{"formula": "amorphous InGaZnO4", "case": "one Kr atom", "xc": "r²SCAN+rVV10", "remark": "not checked against measurements; a learned potential made the glass; in some cells a lower path may be missing, or the gas only turns or shifts at the saddle, or one of the path's saddles is unconfirmed, so the barrier may be too low", "barrier to permeation (highest point of the easiest path through the glass, relative to the free gas, median over 5 cells) [eV]": 4.72, "barrier to permeation with zero-point energy (highest point of the easiest path through the glass, relative to the free gas, median over 5 cells) [eV]": 4.74}
{"formula": "an O vacancy near the interface of SiO2 on Si(110)", "case": "2.6 Å into the amorphous SiO2 from interface 1, total charge 0, reaction: Si-Si + H2 → Si-H + H-Si", "xc": "r²SCAN + transition-state theory with a kT/h prefactor", "remark": "one path at one site in one model; may include a change elsewhere in the stack; not checked against measurements", "log10 of the zero-point-corrected forward rate per second (at 125 °C)": -14.7, "log10 of the zero-point-corrected forward rate per second (at 400 °C)": -3.2, "log10 of the zero-point-corrected reverse rate per second (at 125 °C)": -22.7, "log10 of the zero-point-corrected reverse rate per second (at 400 °C)": -7.9}
{"formula": "bond-breaking step RhF₆* → RhF₅* + F* on zinc-precovered rhodium (111), 15.9 Zn nm⁻²", "case": "1.01 nm² cell", "xc": "harmonic transition-state theory on optB88-vdW//rev-vdW-DF2", "remark": "the same calculation in rev-vdW-DF2 missed its lab check on clean surfaces' barriers; it may split as it lands; may be too fast, as any rise to the separated fragments isn't counted; further bonds break past the saddle", "log10 of the forward rate constant in s⁻¹ (200 °C)": 11.1, "log10 of the forward rate constant in s⁻¹ (300 °C)": 11.5, "log10 of the forward rate constant in s⁻¹ (400 °C)": 11.8}
{"formula": "aqueous cleavage of the Si-O bond of Si(OH)-O at a corner of the cube Si8O12, whose other corners bear H (a cluster model of SiO2) by HF with H3O⁺", "case": "3 further explicit waters, etchant at 1 mol/L, its parts already together, associative path", "xc": "r²SCAN-D4/SMD//B3LYP-D4", "remark": "this method missed its lab check", "Gibbs energy barrier at 25 °C (largest rise from the reactants or any minimum reached first) [kJ/mol]": 72.7, "log10 of the Eyring rate per bond in s⁻¹ (25 °C, 1 mol/L of preassociated etchant)": 0.1}
{"formula": "interstitial H near the interface of amorphous HfO2 on amorphous Al2O3", "case": "1.1 Å into the amorphous Al2O3 from interface 1, bonded to 1 O at charge +1, bonded to 1 Al + 1 Hf at charge -1", "xc": "HSE06 hybrid DFT", "remark": "one site in one model", "net spin moment (charge state 0) [μB]": 1, "intrinsic atomic orbital (IAO) charge of the H atom (charge state 0) [e]": 0.05, "largest Hirshfeld spin of one atom, on H (charge state 0) [μB]": 0.60}
{"formula": "monoclinic HfO₂", "sg": "P2₁/c", "case": "Ti_{Hf}–Nᵢ complex, charge +3, atom: O with 1 N at 1.44 Å and 3 Hf at 2.32 to 2.34 Å, 1.4 Å from the defect", "xc": "PBEsol ΔSCF on r²SCAN geometries", "remark": "such values missed their lab check", "core-level O 1s binding-energy shift (relative to the same site in the perfect crystal) [eV]": 2.57, "core-level O 1s binding-energy shift (relative to the mean over O's sites in the perfect crystal) [eV]": 2.81}
{"formula": "zinc-blende InP", "case": "K_{In} center, charge -2, K relaxed off the site, no free-carrier scattering, 1e20 defects/cm³, 300 K, relaxation-time approximation", "xc": "r²SCAN + T-matrix and Boltzmann transport", "remark": "this method missed its lab check on dopants that give free carriers; the defect's scattering is probably a little low", "phonon frequency (below which 50% of the heat is carried) [THz]": 0.76, "phonon mean free path (below which 50% of the heat is carried) [nm]": 600}
{"formula": "Ir(111) with no preadsorbed species", "case": "band of the bend of IrH bonded to 9 Ir (the lower in wavenumber of 2 such; one mode per cell) at the reacting site before the step Et* + H* → C2H6 (earlier: C2H6 dissociates at a bond to H), 1.0 nm² cell", "xc": "r²SCAN+rVV10", "remark": "such values missed their lab check in r2SCAN+rVV10", "harmonic wavenumber [cm-1]": 405, "harmonic wavenumber with D in place of H [cm-1]": 287}
{"formula": "Sn→Rh substitution (Sn in place of Rh) at the Σ3 (111)[11̄0] symmetric tilt GB in CsCl-structure RhAl", "case": "one solute atom per 0.61 nm²", "xc": "r2SCAN meta-GGA", "remark": "not checked against measurements; the solute relaxes over 1 Å off that site", "segregation energy from a substitutional site in bulk RhAl (negative if bound) (most stable site) [eV]": -2.46}
{"formula": "non-crystalline Ga-Zn oxide of metal composition Ga:Zn = 1:2", "case": "O atom (bonded to 4 Zn at 1.93 to 2.04 Å), defect-free, quenched sample 5", "xc": "r²SCAN with semicore states", "remark": "such values missed their lab check; a learned potential made the glass", "quadrupole coupling C_Q of ¹⁷O [MHz]": 3.41}
{"formula": "wurtzite AlN", "case": "Zr_{Al} center, charge -1, spin 1, about C3v symmetry, nucleus: Al with 4 N at 1.85 to 1.92 Å, 3.35 Å from the atom with the most spin, mean of 3 alike", "xc": "HSE06 hybrid DFT", "quadrupole coupling eQVzz/h of ²⁷Al [MHz]": -4.81, "field-gradient asymmetry η": 0.61, "net spin on the atom (in its Voronoi cell) [electrons]": 0.013, "net s spin on the atom (in its PAW sphere) [electrons]": 0.001, "net p spin on the atom (in its PAW sphere) [electrons]": 0.003, "net d spin on the atom (in its PAW sphere) [electrons]": 0.002}
{"formula": "Mo(110) with no preadsorbed species", "case": "band of the symmetric C-H stretch of CH2 bonded to C and three Mo (one mode per cell) at the reacting site before the step Et* → CH2=CH2* + H* (earlier: Et is adsorbed alone), 1.1 nm² cell", "xc": "rev-vdW-DF2", "mean length of the stretching bonds [Å]": 1.136}
{"formula": "monoclinic Ga₂O₃", "case": "S_{O}–V_{O} complex, charge +1, spin 1/2, on the O site with 3 Ga at a mean 1.91 Å and the O site with 3 Ga at a mean 1.91 Å, about C1 symmetry, nucleus: O with 3 Ga at 1.84 to 1.95 Å, 1.85 Å from the atom with the most spin", "xc": "HSE06 hybrid DFT", "remark": "this charge is never the stable one", "principal ¹⁷O hyperfine value (smallest in size) [MHz]": -23.9, "principal ¹⁷O hyperfine value (middle in size) [MHz]": -24.2, "principal ¹⁷O hyperfine value (largest in size) [MHz]": -44.8, "core-polarization part of the isotropic ¹⁷O hyperfine coupling [MHz]": 5.12}
{"formula": "baddeleyite (ZrO₂)", "case": "Ga_{Zr} center, charge +1, spin 1, about C1 symmetry, nucleus: O with 1 Ga at 1.98 Å and 3 Zr at 2.24 to 2.41 Å, 2.86 Å from the atom with the most spin", "xc": "PBEsol on HSE06 geometries", "remark": "a lower, rearranged state exists", "isotropic ¹⁷O hyperfine coupling a [MHz]": -0.99, "axial ¹⁷O hyperfine coupling b (A∥ = a + 2b) [MHz]": -5.28, "quadrupole coupling eQVzz/h of ¹⁷O [MHz]": -2.35, "net spin on the atom (in its Voronoi cell) [electrons]": 0.070}
{"formula": "Pt₂Al₃", "sg": "P3̄m1", "case": "freestanding 1.04 nm (0001) film, 10 atomic layers, both faces Al-terminated and cut 0.97 Å above the next Pt layer", "xc": "RPBE on rescaled r²SCAN geometries", "remark": "this method missed its lab check on elements' work functions", "work function [eV]": 4.13}
{"formula": "hydroxyl-covered α-Al₂O₃(0001) bearing 5.1 bridging and 5.1 terminal OH per nm²", "case": "surface O atom (bonded to 3 Al; 2.5 Å below the adsorbate-free surface's top heavy atom) beside intact adsorbed HfCl4, coverage 0.73 per nm²", "xc": "r²SCAN+rVV10", "remark": "a bond of the surface opens", "shortest bond length O-Al [Å]": 1.72, "longest bond length O-Al [Å]": 1.84}
{"formula": "amorphous phase of In-Ga-Zn-O with 1:1:2 cation stoichiometry", "case": "O atom (bonded to 2 In and 2 Zn; 3.44 Å from the defect) at an O vacancy (charge +2; the missing O was bonded to 2 In and 1 Ga; nearest metals In at 2.3 Å, In at 2.3 Å, Ga at 3.2 Å, Ga at 3.3 Å and Ga at 3.3 Å)", "xc": "HSE06 on r²SCAN geometries", "remark": "such values missed their lab check; a learned potential made the glass; includes a lasting rearrangement of the glass", "quadrupole coupling C_Q of ¹⁷O [MHz]": -2.42}
{"formula": "C-type Y₂O₃", "case": "Al_{Y}–Zr_{Y} complex, charge 0, spin 1/2, on the Y site with 6 O at a mean 2.28 Å and the Y site with 6 O at a mean 2.28 Å, about C1 symmetry, nucleus: Y with 6 O at 2.26 to 2.34 Å, 3.85 Å from the atom with the most spin", "xc": "PBEsol on HSE06 geometries", "remark": "hardly checked against measurements for such a metal; the orbital term is left out, and may be large; the isotropic part lacks core polarization", "isotropic ⁸⁹Y hyperfine coupling a [MHz]": -26.5, "axial ⁸⁹Y hyperfine coupling b (A∥ = a + 2b) [MHz]": -0.90}
{"formula": "near-interface Si vacancy with added H at Si₃N₄ on Si(001)", "case": "1.2 Å into the Si from interface 1", "xc": "r2SCAN meta-GGA", "remark": "one site in one model; the defect moves or rebonds away from this site; includes a wider rearrangement of the stack; the passivant doesn't stay bonded at the defect; its rebonding leaves an atom further out short of a bond; its depth differs with its charge; not checked against measurements", "binding energy (positive if bound) relative to a free H atom (charge +1 before and after) [eV]": 4.21}
{"formula": "interstitial H in amorphous In-Ge oxide (In:Ge = 5:1)", "case": "155-atom sample no. 4, Fermi level at the conduction band minimum, against ½H2", "xc": "HSE06 (relaxed in HSE06)", "remark": "a learned potential made the glass; not checked against measurements", "formation energy at the most stable site (charge +1) [eV]": -1.37, "formation energy at the most stable site (charge -1, counting only the hydride at -1) [eV]": 0.76}
{"formula": "individual germanium adatom on the surface of monolayer 1T-PtSe₂", "xc": "DFT (PBEsol)", "remark": "the same calculation in r2SCAN+rVV10 missed its lab check on barriers", "hopping diffusion barrier in the easiest direction [eV]": 0.745}
{"formula": "wurtzite GaN", "case": "Re_{Ga} center, charge +1, spin 1/2, about Cs symmetry, nucleus: Ga with 4 N at 1.94 to 1.98 Å, 3.28 Å from the atom with the most spin, mean of 2 alike", "xc": "PBEsol on HSE06 geometries", "quadrupole coupling eQVzz/h of ⁶⁹Ga [MHz]": 9.14, "net spin on the atom (in its Voronoi cell) [electrons]": 0.008}
{"formula": "4H-SiC", "case": "Ta_{C} center, 4H polytype, quasi-cubic (k) C site, charge +2, 1 unpaired electron, Ta relaxed off the site, no free-carrier scattering, 1e20 defects/cm³", "xc": "r²SCAN + T-matrix and Boltzmann transport", "remark": "this method missed its lab check on dopants that give free carriers; the defect's scattering is probably a little low; leaves out scattering by the defect's spin or reorientation", "mean phonon-defect scattering rate from the force-constant change alone (2 THz) [ns⁻¹]": 0.46, "mean phonon-defect scattering rate from the force-constant change alone (3 THz) [ns⁻¹]": 2.6, "mean phonon-defect scattering rate from the force-constant change alone (4 THz) [ns⁻¹]": 11, "mean phonon-defect scattering rate from the force-constant change alone (6 THz) [ns⁻¹]": 180, "mean phonon-defect scattering rate from the force-constant change alone (8 THz) [ns⁻¹]": 190, "mean phonon-defect scattering rate from the force-constant change alone (12 THz) [ns⁻¹]": 220}
{"formula": "fluorine interstitial (F_i) in amorphous In-Zn oxide with In:Zn = 2:1", "case": "mean over sites", "xc": "HSE06 (relaxed in HSE06) + transition-state theory with r²SCAN prefactors", "remark": "a learned potential made the glass; not checked against measurements; a lower hop is often missed; one hop doesn't show how mobile it is", "log10 of the lowest-barrier hop's rate per second (charge -1, F moves to another place, at 100 °C)": -0.3, "log10 of the lowest-barrier hop's rate per second (charge -1, F moves to another place, at 250 °C)": 3.5, "log10 of the lowest-barrier hop's rate per second (charge -1, F moves to another place, at 400 °C)": 5.6}